Simulation summary

PET-OMat-S (machine-learned potential) gives ScCoTeSe in P3m1, #156 a formation energy per atom of -0.76 eV atom⁻¹.
DFT-LDA gives ScGe2SbTe5 in P3m1, #156 a formation energy per atom of -0.41 eV atom⁻¹.
PBE+D4 predicts that Ga3PAs2 in Imm2, #44 (remark: doubtful: it includes the strain energy of another functional's geometry) has a formation energy per atom of -0.32 eV atom⁻¹.
DFT (PBEsol) gives FeBiCl in Pmn2_1, #31 a formation energy per atom of -0.08 eV atom⁻¹.
r2SCAN meta-GGA gives ordered BaZr0.5Ti0.5O3 in P4/mmm, #123 a formation energy per atom of -3.49 eV atom⁻¹.
SevenNet-0 (machine-learned potential) gives NbWCo4 in F-43m, #216 a formation energy per atom of -0.17 eV atom⁻¹.
PET-OMat-S (machine-learned potential) gives GeSSe in P2_1/m, #11 (remark: doubtful: it includes the strain energy of another functional's geometry) a formation energy per atom of -0.13 eV atom⁻¹.
DFT-LDA gives InBAs2 in R3m, #160 a formation energy per atom of 0.26 eV atom⁻¹.
MACE-MPA-0 (machine-learned potential) gives RbKPtI6 in F-43m, #216 a formation energy per atom of -0.94 eV atom⁻¹.
DFT (PBEsol) gives Y3Hf3CoHg2 in Amm2, #38 a formation energy per atom of -0.25 eV atom⁻¹.
vdW-DF-cx gives SrCa2MgPb2 in Pmn2_1, #31 (remark: doubtful: it includes the strain energy of another functional's geometry) a formation energy per atom of -0.44 eV atom⁻¹.
r2SCAN meta-GGA gives Zr2N2O in Cc, #9 a formation energy per atom of -2.38 eV atom⁻¹.
r2SCAN meta-GGA gives Li2Ca4AgCd in R-3m, #166 (remark: doubtful: it includes the strain energy of another functional's geometry) a formation energy per atom of -0.17 eV atom⁻¹.
DFT-LDA predicts that ordered TiSSe0.5Te0.5 in P3m1, #156 (remark: doubtful: it includes the strain energy of another functional's geometry) has a formation energy per atom of -1.20 eV atom⁻¹.
DFT-LDA predicts that Ag3Cu3In2 in Pm (remark: doubtful: it includes the strain energy of another functional's geometry) has a formation energy per atom of 0.06 eV atom⁻¹.
DFT (PBE) predicts that PtSeTe in P3m1, #156 (remark: doubtful: it includes the strain energy of another functional's geometry) has a formation energy per atom of -0.36 eV atom⁻¹.
PBE+D3(BJ) predicts that Sc2SeTe2 in R-3m, #166 has a formation energy per atom of -1.35 eV atom⁻¹.
LAK predicts that HfTi3Si4 in Pm (remark: doubtful: it includes the strain energy of another functional's geometry) has a formation energy per atom of -0.71 eV atom⁻¹.
PBE+U gives KAlVO4 in Cm, #8 a formation energy per atom of -2.74 eV atom⁻¹.
DFT (PBEsol) gives TiVO4 in I-4m2 (started as F222) a formation energy per atom of -2.76 eV atom⁻¹.
PET-OMat-S (machine-learned potential) predicts that Rb2P3 in Fmmm, #69 has a formation energy per atom of -0.45 eV atom⁻¹.
DFT (PBE) predicts that Cs3NbAl2Si3 in P-62m, #189 has a formation energy per atom of 0.29 eV atom⁻¹.
DFT (PBEsol) gives ordered CdSe0.25Te0.75 in P4/mmm, #123 a formation energy per atom of -0.29 eV atom⁻¹.
DFT (PBEsol) predicts that rhombohedral Ba2BiSbO6 has a formation energy per atom of -2.14 eV atom⁻¹.
PBE+U gives Nd2CrSbO6 in I4mm, #107 a formation energy per atom of -2.68 eV atom⁻¹.
DFT (PBEsol) gives Ag2CdPb in F-43m a formation energy per atom of 0.14 eV atom⁻¹.
DFT-LDA gives VPt2Se4Te2 in C2/m, #12 a formation energy per atom of -0.33 eV atom⁻¹.
DFT (PBEsol) predicts that ordered Si2.5Ge0.5N4 in Pm, #6 has a formation energy per atom of -1.03 eV atom⁻¹.
r2SCAN meta-GGA predicts that V2PBr in Amm2, #38 (remark: doubtful: it includes the strain energy of another functional's geometry) has a formation energy per atom of -0.71 eV atom⁻¹.
DFT (PBE) gives ordered Mg0.5Cd0.5CoO2 in Pm, #6 (remark: not the ground state) a formation energy per atom of -1.21 eV atom⁻¹.
MACE-MPA-0 (machine-learned potential) gives Nb2Cd3Sb4 in P-43m, #215 a formation energy per atom of 0.16 eV atom⁻¹.
RPBE gives Hf2NP in R-3m, #166 a formation energy per atom of -1.25 eV atom⁻¹.